DFT results

| Formula | Space group | Case | Functional | Result |
|---|---|---|---|---|
| rhombohedral sodium scandium oxide NaScO2 | R-3m, rhombohedral | - | SevenNet-l3i5 (machine-learned potential) | ΔHf -2.6 eV/atom |
| monoclinic calcium lanthanum silver sulfide Ca2LaAgS4 | P2/m, monoclinic | - | DFT-PBEsol | ΔHf -1.7 eV/atom |
| cubic Ta3NbCo8Ga4 intermetallic | Pm-3m, cubic | FM spin arrangement | DFT-r2SCAN | magnetic moment 0.5 μB/atom |
| hexagonal molybdenum ruthenium germanide MoRuGe | P-6m2, hexagonal | - | OFR2 | average DOS within approximately ±0.2 eV of the Fermi level 0.345 states/eV per atom; mean Fermi velocity ⟨vF⟩ 5.440 10⁵ m/s |